Calculated properties

Formula & Symmetry & Case & Method & Remark & Result \\
\hline
RhSi & P213 & free-standing 0.64 nm diameter [111] nanowire, 20 atoms per repeat, as Rh10Si10 & r²SCAN & - & proportion of bulk bonds up to 2.98 Å long missing from the unrelaxed as-cut structure 39 %; ratio of undercoordinated to total atoms N$_{uc}$/N$_{tot}$ for the ideal bulk truncation 90 % \\
isolated neutral Al–S diatomic system & - & lowest-energy state found, with respect to the isolated atoms & scalar-relativistic ωB97M-V & not checked against measurements & V(r = 0.9 Å) 82.05 eV; V(r = 1 Å) 55.82 eV; V(r = 1.1 Å) 37.73 eV; V(r = 1.2 Å) 24.46 eV; V(r = 1.3 Å) 14.66 eV; V(r = 1.4 Å) 7.648 eV \\